Ta2NbMo intermetallic (No. 216) by r2SCAN => E_form -0.1 eV atom⁻¹
zirconium indium antimonide (Zr6InSb2) (No. 189) by r2SCAN => E_form -0.6 eV atom⁻¹